Computed values

In4AlN5 [Imm2]; PET-MAD-S 1.6 (machine-learned potential); volume 14 Å³ per atom
NbCoPb [F4̄3m]; LDA; formation energy -0.1 eV per atom